Simulation summary

| Formula | Symmetry | System | Functional | Remark | Result |
|---|---|---|---|---|---|
| gas-phase ligand exchange between BBr3 and BH3 to form BHBr2 and BH2Br | - | - | r2SCAN-D4//ωB97X-D3(BJ) | not checked against measurements | reaction enthalpy ΔH_r (298 K) -27.9 kJ mol⁻¹ |
| TiPt3 | Pm-3m | coherent twin boundary on (111) | RPBE on r2SCAN geometries | not checked against measurements | fault energy per unit area -42.0 mJ/m² |
| the gas-phase reaction Si(OMe)3(iPr-amd) → Si(OMe)3 + iPr-amd | - | iPr-amd: N,N'-diisopropylacetamidinato | a collision-limit estimate on ωB97M-V//PBE0-D3(BJ) | not checked against measurements | upper bound on log10(k∞/s⁻¹) at 200 °C -26.3; upper bound on log10(k∞/s⁻¹) at 300 °C -18.0; upper bound on log10(k∞/s⁻¹) at 400 °C -12.1 |
| aqueous Si-N bond rupture in the Si(OSiH3)3-NHSiH3 cluster model of Si oxynitride with H3PO4 as the etching species | - | associative attack at 1 molar etchant, with 3 more water molecules included explicitly | ωB97M-V/C-PCM//B3LYP-D4 | this method missed its lab check | Gibbs energy change ΔG for forming the prereaction complex from the separated reactants at 25 °C 28.6 kJ mol⁻¹; Gibbs energy of activation Δ‡G for TS1 measured from the isolated reactants (formation of the Si-O bond, 25 °C) 60.5 kJ mol⁻¹; ΔG_IM relative to the sum of the isolated reactants (adduct intermediate, T = 25 °C) 23.4 kJ mol⁻¹; Gibbs energy at 25 °C of the second transition state, where the silicon–nitrogen bond breaks, referenced to infinitely separated reactants 27.6 kJ mol⁻¹; G(product complex) − G(separated reactants) at 25 °C -12.2 kJ mol⁻¹ |
| gaseous InCl(NH2) | - | name: amidochloroindium | ωB97M-V//ωB97X-D3(BJ) | - | In 5s weight in the excess-electron MO of the relaxed anion 45 %; In 5p weight in the excess-electron MO of the relaxed anion 19 %; N 2p weight in the excess-electron MO of the relaxed anion 15 %; Cl 3p weight in the excess-electron MO of the relaxed anion 12 %; portion of the geometry-optimised anion's extra-electron orbital falling outside the shells occupied in the free atoms 4 %; rms radius of the added electron's orbital at the anion equilibrium geometry 2.1 angstrom |
| amorphous Al2O3 surface bearing 7.2 OH groups per nm² | - | reaction C4H10O3P* + H* → C4H10 + HO3P* at a full inhibitor layer of butylphosphonic acid (bound by BuPO3H2 + OH* → PC4H10O3* + H2O; 5.4 per nm²), slab cell with a surface area of 1.11 nm² | optB88-vdW//r2SCAN+rVV10 | r2SCAN+rVV10 missed its lab check on layers' densities and losses; one patch of a glass that a learned potential made; other bonds change too; the slab has a lower form | reaction energy excluding product desorption -1.15 eV; reaction energy to the separated products -0.85 eV; energy of desorption of the volatile product 0.30 eV |
| one F adatom on bare c-TaN(100) (distorted) | - | - | RPBE | the same calculation in r2SCAN+rVV10 missed its lab check on barriers; a soft, vacancy-free slab, unlike the real crystal | lowest hopping diffusion barrier 0.957 eV; ΔE_hop, second easiest direction 1.162 eV |
| Ru (0001), bare | - | inhibitor layer of dichlorodimethylsilane (bound by SiMe2Cl2 → SiC2H5Cl2* + ½ H2), slab cell with a surface area of 1.57 nm² | r2SCAN+rVV10 | this method missed its lab check on layers' densities and losses; a molecule has in effect broken | ΔE_rxn per added molecule, 0.6 → 1.3 nm⁻² -1.59 eV; ΔE_rxn per added molecule, 1.3 → 1.9 nm⁻² -0.70 eV |
| single gas-phase pair of neutral Te and Tl atoms | - | lowest-lying state found, measured from the free-atom dissociation limit | scalar-relativistic Hartree-Fock | not checked against measurements | interaction energy at a separation of 0.9 Å 583.9 eV; interaction energy at a separation of 1 Å 372.5 eV; interaction energy at a separation of 1.1 Å 238.3 eV |
| gas-phase reaction Nb(NtBu)H3 → Nb(NtBu)H2 + H | - | - | a collision-limit estimate on r2SCAN-D4//PBE0-D3(BJ) | not checked against measurements | upper bound on log10(k∞/s⁻¹) at 200 °C -15.1; upper bound on log10(k∞/s⁻¹) at 300 °C -9.4; upper bound on log10(k∞/s⁻¹) at 400 °C -5.5 |
| gaseous ZnCl(OiPr) | - | name: chloro(isopropoxo)zinc | CCSD(T)//ωB97X-D3(BJ) | not checked against measurements; the ion is at best metastable | AIE 9.55 eV |
| Al(CH3)3Cl(a) + MoO2Cl(a) → Al(CH3)2Cl(a) + MoO2(CH3)Cl(a) on a Mo(321) surface | - | - | optB88-vdW//rev-vdW-DF2 | this method puts whole depositions too far uphill | reaction energy with each species adsorbed separately -0.70 eV |
| 7.6×10²⁰ cm⁻³ P-doped SiC (polytype 3C, F-43m, C-site dopant fraction 1.56%) | - | periodically repeated neutral dopants, lattice constants fixed at the undoped r2SCAN values, no SOC | HSE06 on r2SCAN geometries | not checked against measurements | scattering potential of the dopant for conduction electrons (product of cell volume and r.m.s. matrix element, wave vector change 1.44 Å⁻¹, 0.00 eV from the band edge) 81 eV Å³ |
| hydrogenated amorphous silicon carbonitride (SiCN:H) with 39% H (modelled as Si36N22C28H54) | - | reaction Si-N + H2 → Si-H + H-N of one molecule with one Si-N bond, at one 1.75 Å bond picked for a low transition state, with the attacked Si bonded to 2 N and 2 C, and the leaving N to 1 H and 2 Si at angles of 108° and 115° to the bond | transition-state theory on r2SCAN+rVV10 | not checked against measurements; the glass is a bond-switching model; may be several orders of magnitude too high; the highest of 2 saddles; the attacked bond doesn't fully break; no tunnelling or back reaction | log10(k/s⁻¹) at 25 °C, with the molecule already next to the bond -19.0; log₁₀ of the pseudo-first-order rate constant per bond in s⁻¹, in equilibrium with gas at 1 bar and 25 °C -21.2 |
| BC adsorbed on Si-terminated NiSi2(111) | - | - | rev-vdW-DF2 | - | net charge of the adsorbed species by Bader analysis -1.80 e; work function change upon adsorption at one adsorbate per 1.15 nm² 0.06 eV; largest harmonic frequency of the adsorbed species 1322 1/cm |
| gas-phase dissociation Si(allyl)H3⁺ → SiH3 + allyl⁺ | - | - | ωB97M-V//ωB97X-D3(BJ) | not checked against measurements | ΔE_diss(0 K) 2.33 eV |